Compound & Space group & System & Functional & Remark & Result \\
\hline
CoO$_{7}$P$_{2}$ & P2$_{1}$ & - & r2SCAN+U & - & m$_{h}$* (∥ a) 6.6 m_0; b-axis hole effective mass 22 m_0 \\
P6$_{3}$/mmc RhTe(10$\bar{1}$1)/Pmn2$_{1}$ Cu$_{2}$MgSiSe$_{4}$(010) interface & - & - & r2SCAN+rVV10 & this method failed a lab check: work of separation & work of separation per unit area 0.30 J m-2 \\
MoO$_{12}$Se$_{3}$Y$_{2}$ & P$\bar{1}$ & Nb$_{\mathrm{Mo}}$, optimal growth conditions for forming the defect & r2SCAN with HSE06 band edges & further charges may be stable & energy of defect formation with the Fermi level at the gap centre 0.76 eV \\
BaCu$_{2}$O$_{2}$ & I4$_{1}$/amd & Cl$_{\mathrm{O}}$, optimal growth conditions for forming the defect & r2SCAN with HSE06 band edges & - & formation energy at the VBM for charge state +1 1.22 eV \\